Calculated properties

r2SCAN meta-GGA predicts that ScCu4Al [F-43m] has a density of states within about 0.4 eV of the Fermi level of 0.249 states/eV per atom.
r2SCAN meta-GGA predicts that Ta3Mo2 [R-3m] has a density of states within about 0.4 eV of the Fermi level of 0.738 states/eV per atom.
WC gives Sn5SiGe6 [P1] a density of states within about 0.4 eV of the Fermi level of 0.100 states/eV per atom.
optB88-vdW gives Au5Cu4Ga2 [C2/m] a density of states within about 0.4 eV of the Fermi level of 0.281 states/eV per atom.